Simulation summary

According to DFT-r2SCAN, Cd on W's site in W2C (P-31m) (rich limits set by the pure elements or spontaneous vacancies, ignoring other compounds) (remark: not checked against measurements) has a solution energy of Cd under W-rich conditions, relative to bulk Cd of 2.54 eV and a solution energy of Cd under C-rich conditions, relative to bulk Cd of 2.50 eV.
According to RPBE on r²SCAN geometries, substitutional vanadium in Re (#194) (remark: not checked against measurements) has a heat of solution of V from bulk vanadium of 0.31 eV.
At the RPBE on r²SCAN geometries level, Ca substituting for Co (Ca(Co)) in CoSi2 (#225) (element-rich limits at μ_i = μ_i(pure element) or where a vacancy formation energy reaches zero, other compounds neglected) (remark: not checked against measurements) shows a solution energy of Ca under Co-rich conditions, relative to bulk Ca of 4.73 eV and a solution energy of Ca under Si-rich conditions, relative to bulk Ca of 3.49 eV.
According to DFT-r2SCAN, Au on Ni's site in NiSi2 (Fm-3m) (rich limits set by the pure elements or spontaneous vacancies, ignoring other compounds) (remark: not checked against measurements) has a solution energy of Au under Ni-rich conditions, relative to bulk Au of 2.20 eV and a solution energy of Au under Si-rich conditions, relative to bulk Au of 1.86 eV.
At the RPBE on r²SCAN geometries level, Fe substituting for W (Fe(W)) in WN (#221) (element-rich limits at μ_i = μ_i(pure element) or where a vacancy formation energy reaches zero, other compounds neglected) (remark: not checked against measurements) shows a solution energy of Fe under W-rich conditions, relative to bulk Fe of 1.62 eV and a solution energy of Fe under N-rich conditions, relative to bulk Fe of 1.15 eV.
At the optB86b-vdW on r²SCAN geometries level, Fe on Hf's site in HfN (Fm-3m) (rich limits set by the pure elements or spontaneous vacancies, ignoring other compounds) (remark: not checked against measurements) shows a solution energy of Fe under Hf-rich conditions, relative to bulk Fe of 2.94 eV and a solution energy of Fe under N-rich conditions, relative to bulk Fe of 1.28 eV.
According to HSE06 on r²SCAN geometries, an extra Mg atom in amorphous Y2O3 (charge +2, Fermi level at mid-gap, mean over cells' lowest sites) (remark: not checked against measurements; a learned potential made the glass) has a solution energy relative to an isolated Mg atom of -4.68 eV.
At the RPBE on r²SCAN geometries level, Fe substituting for Al (Fe(Al)) in Ni2Al3 (#164) (most favorable crystallographically distinct site, rich conditions limited only by the pure elements or spontaneous vacancies, no other intermetallics or compounds included) (remark: not checked against measurements) shows a solution energy of Fe under Ni-rich conditions, relative to bulk Fe of 0.64 eV and a solution energy of Fe under Al-rich conditions, relative to bulk Fe of 1.64 eV.
At the optB86b-vdW on r²SCAN geometries level, Ti on Ru's site in Ru2Al3 (I4/mmm) (remark: not checked against measurements) shows a dissolution energy of Ti with elemental bulk Ti and Ru as reference states of 0.92 eV.
At the PBEsol on rescaled r²SCAN geometries level, the bound P–vacancy pair, with the vacancy on the N site, in TiN (#225) (P adjacent to 6 Ti, relative to the defect-free crystal and gas-phase P2, pure N as reservoir for the removed N) (remark: not checked against measurements) shows an E_sol (no ZPE) of 3.29 eV and a heat of solution with the ZPE correction calculated in r2SCAN of 3.36 eV.
According to optB86b-vdW on r²SCAN geometries, Zr substituting for Ti (Zr(Ti)) in TiSi (#62) (remark: not checked against measurements) has a dissolution energy of Zr with elemental bulk Zr and Ti as reference states of -0.05 eV.
At the HSE06 on r²SCAN geometries level, Rh dissolved interstitially in a-SiCN:H with 21% H (charge state q = -1, electron chemical potential at midgap, average over the cells' most stable sites) (remark: not checked against measurements; the glass is a bond-switching model; the guest binds to a flaw of the glass in some cells) shows a solution energy relative to an isolated Rh atom of -5.49 eV.
At the PBEsol on r²SCAN geometries level, Fe substituting for Al (Fe(Al)) in NbAl3 (#139) (lowest-energy inequivalent site) (remark: not checked against measurements) shows a dissolution energy of Fe with elemental bulk Fe and Al as reference states of 1.40 eV.
At the DFT-r2SCAN level, a Pd interstitial (Pd(i)) in Ti2CN (#141) (ordered phase of the alloy) (remark: not checked against measurements; it pushes an atom of N off its site) shows a heat of solution of Pd from bulk palladium of 8.24 eV.
At the PBEsol on rescaled r²SCAN geometries level, interstitial Ar in TiC (Fm-3m) (most stable site, Ar taken from Ar gas) (remark: not checked against measurements; the lowest interstitial has a host atom off its site, which may take a high barrier to reach) shows an E_sol (no ZPE) of 8.84 eV and a heat of solution with the ZPE correction calculated in r2SCAN of 8.89 eV.
At the optB86b-vdW on r²SCAN geometries level, an Au interstitial (Au(i)) in Mo3Si (#223) (remark: not checked against measurements; it pushes an atom of Si off its site) shows a heat of solution of Au from bulk gold of 6.99 eV.
At the optB86b-vdW on r²SCAN geometries level, Nb on Ir's site in IrSi (Pnma) (remark: not checked against measurements) shows a dissolution energy of Nb with elemental bulk Nb and Ir as reference states of 0.72 eV.
According to optB86b-vdW on r²SCAN geometries, vanadium substituting for Ni in Ni3Si (#221) (remark: not checked against measurements) has a dissolution energy of V with elemental bulk V and Ni as reference states of 0.60 eV.
At the PBEsol on r²SCAN geometries level, Ga substituting for N (Ga(N)) in TiAlN2 (#141) (ordered phase of the alloy) (remark: not checked against measurements) shows a heat of solution of gallium (references: bulk Ga, N2) of 9.31 eV.
At the DD-PBE0 on r²SCAN geometries level, interstitial Rh in amorphous ZrSiO4 (net charge 0, mean of per-cell minimum-energy sites) (remark: not checked against measurements; a learned potential made the glass) shows a solution energy relative to an isolated Rh atom of -2.08 eV.
According to DFT-r2SCAN, interstitial Ag in amorphous TiB2 (initially placed in the largest voids and relaxed, averaged over sites) (remark: not checked against measurements; a learned potential made the glass; the glass settled further at some sites) has an incorporation energy with respect to bulk Ag of 1.36 eV.
At the optB86b-vdW on r²SCAN geometries level, Mn substituting for Si (Mn(Si)) in Pd2Si (#189) (most favorable crystallographically distinct site, rich conditions limited only by the pure elements or spontaneous vacancies, no other intermetallics or compounds included) (remark: not checked against measurements) shows a solution energy of Mn under Pd-rich conditions, relative to bulk Mn of -0.40 eV and a solution energy of Mn under Si-rich conditions, relative to bulk Mn of 1.63 eV.
According to PBEsol on r²SCAN geometries, Ta substituting for Mo (Ta(Mo)) in MoP (#187) (element-rich limits at μ_i = μ_i(pure element) or where a vacancy formation energy reaches zero, other compounds neglected) (remark: not checked against measurements) has a solution energy of Ta under Mo-rich conditions, relative to bulk Ta of -0.30 eV and a solution energy of Ta under P-rich conditions, relative to bulk Ta of -1.82 eV.
According to optB86b-vdW on r²SCAN geometries, Cr substituting for Mo (Cr(Mo)) in Mo2N (#141) (remark: not checked against measurements; the host's order may not be its lowest; the perfect host can distort, which makes this less sure; may not be converged with the cell's size) has a dissolution energy of Cr with elemental bulk Cr and Mo as reference states of -0.12 eV.